- rhombohedral elemental antimony, +1.5% biaxial strain in the (0001) plane: DFT (LDA) energy relative to the unstrained cell 3.691 meV/atom, mean in-plane stress, positive in tension 1.524 GPa
- Cd₄Hg₂SSe₅ (P3m1, trigonal), -1% uniaxial strain along [0001]: Stillinger-Weber (force field) energy relative to the unstrained cell 0.670 meV/atom, uniaxial stress, positive in tension -0.796 GPa
- AuIn₄ (Ccce, orthorhombic), +2% biaxial strain in the (010) plane: DFT-PBEsol (remark: doubtful) energy relative to the unstrained cell 3.916 meV/atom
- Ruddlesden–Popper SRO327 (I4/mmm, tetragonal), -3% uniaxial strain along [110]: SevenNet-0 (machine-learned potential) energy relative to the unstrained cell 4.649 meV/atom, uniaxial stress, positive in tension -3.700 GPa
- PtFeNi₆ (Fm3̄m, cubic), +1.5% biaxial strain in the (001) plane: PET-OMat-S (machine-learned potential) energy relative to the unstrained cell 3.765 meV/atom, mean in-plane stress, positive in tension 3.351 GPa
- ordered Sc₀.₇₅Al₀.₁₂₅In₀.₁₂₅N (P2/m, monoclinic), +1% uniaxial strain along [010]: DFT-PBE energy relative to the unstrained cell 1.149 meV/atom, uniaxial stress, positive in tension 3.386 GPa
- ordered CsSn₂Cl₂.₅Br₂.₅ (Cm, monoclinic), +2.4% uniaxial strain along [100], other dimensions held: PET-OMAD-S (machine-learned potential) energy relative to the unstrained cell 1.637 meV/atom, uniaxial stress, positive in tension 0.555 GPa
- HgSnCO (R3m, rhombohedral), +3.6% shear strain between [1-100] and [0001]: DFT (r2SCAN) energy relative to the unstrained cell 2.547 meV/atom, shear stress 1.297 GPa
- HfNbTi₂O₈ (Cm, monoclinic), -0.75% biaxial strain in the (001) plane: SevenNet-l3i5 (machine-learned potential) energy relative to the unstrained cell 1.284 meV/atom, mean in-plane stress, positive in tension -2.046 GPa
- ordered Ge₀.₅Sn₀.₅Ta₂C₂ (P3m1, trigonal), +3.38% shear strain between [11-20] and [1-100]: MACE-MPA-0 (machine-learned potential) energy relative to the unstrained cell 1.061 meV/atom, shear stress 0.643 GPa
- Ca₃Zn₆As₃BiP₂ (P31m, trigonal), -0.8% uniaxial strain along [11-20]: PET-OMAD-S+D3(BJ) (machine-learned potential) energy relative to the unstrained cell 0.419 meV/atom, uniaxial stress, positive in tension -0.850 GPa
- ordered W₀.₂₅Mo₀.₇₅S₂ (Pmm2, orthorhombic), -1% biaxial strain in the (010) plane: PET-OMAD-S+D3(BJ) (machine-learned potential) energy relative to the unstrained cell 3.184 meV/atom, mean in-plane stress, positive in tension -3.194 GPa
- Sc6GaN7 (Immm), +1% biaxial strain in the (100) plane, other dimensions held: DFT-PBEsol energy relative to the unstrained cell 3.331 meV/atom, mean in-plane stress, positive in tension 5.069 GPa
- ordered W₀.₅Mo₀.₅Ge₀.₂₅Si₁.₇₅ (P4mm, tetragonal), -1.2% biaxial strain in the (001) plane: PET-OMat-S (machine-learned potential) energy relative to the unstrained cell 5.666 meV/atom, mean in-plane stress, positive in tension -5.557 GPa
- cuprite dicopper oxide, -1.2% biaxial strain in the (111) plane: SevenNet-0+D3(BJ) (machine-learned potential) energy relative to the unstrained cell -1.081 meV/atom, mean in-plane stress, positive in tension 1.145 GPa
- ordered K₁.₅Li₁.₅P₀.₅As₀.₅ (R3m, rhombohedral), +0.8% biaxial strain in the (0001) plane: PET-MAD-S 1.6 (machine-learned potential) energy relative to the unstrained cell 0.415 meV/atom, mean in-plane stress, positive in tension 0.296 GPa